First-principles data

According to PBEsol, Fe1 Pd1 (R-3m) has an average DOS within approximately ±0.2 eV of the Fermi level of 0.827 states/eV per atom, an avg. Fermi velocity v_F of 3.980 10⁵ m/s, a spin polarization near E_F of -66.62 %, a maximum spin magnetic moment on a single atom of 2.839 μB, a Drude plasma energy ħω_p averaged over directions of 6.359 eV and an ab-plane unscreened plasma frequency of 6.754 eV. In experiments on Fe1 Pd1 (P4/mmm), the ordered moment is 2.9 μB (for Fe, neutron diffraction).
At the PBE level, Ag8 K1 Y1 (C2/m) shows an average DOS within approximately ±0.2 eV of the Fermi level of 0.339 states/eV per atom.